compound & case & theory & remark & result \\
\hline
V_O+NH defect near the interface of monoclinic-phase HfO$_{2}$(001) on amorphous SiO$_{2}$ & 2.0 Å deep in a-SiO$_{2}$, measured from interface 1 & HSE06 hybrid DFT & one site in one model; not checked against measurements & NH-radical binding energy (bound if >0), q = +2 before and after binding 1.66 eV; NH-radical binding energy (bound if >0), q = +1 before and after binding 4.29 eV; binding energy (positive if bound) relative to a free NH radical (Fermi level at mid-gap of monoclinic HfO2) 3.80 eV \\
O vacancy plus added NH near the interface between amorphous Al$_{2}$O$_{3}$ and the amorphous InGaZnO$_{4}$ beneath it & 0.2 Å deep in a-InGaZnO$_{4}$, measured from interface 1 & HSE06 hybrid DFT & one site in one model; a lower structure may be missing; the passivant doesn't stay bonded at the defect; includes a wider rearrangement of the stack; an unsure charge correction; not checked against measurements & NH binding energy E$_{b}$ (free-radical reference, E$_{F}$ at the a-InGaZnO$_{4}$ VBM, positive = bound) 9.14 eV; BE vs. free NH radical (mid-gap E$_{F}$ in a-InGaZnO$_{4}$, positive = bound) 3.90 eV \\
an O vacancy with added NH near the interface of orthorhombic Hf0.5Zr0.5O2(100) on amorphous SiO2 & 0.3 Å into the orthorhombic Hf0.5Zr0.5O2 from interface 1 & HISS & one site in one model; the passivant doesn't stay bonded at the defect; includes a wider rearrangement of the stack; its depth differs with its charge; not checked against measurements & binding energy (positive if bound) relative to a free NH radical (Fermi level at the VBM of orthorhombic Hf0.5Zr0.5O2) 9.72 eV \\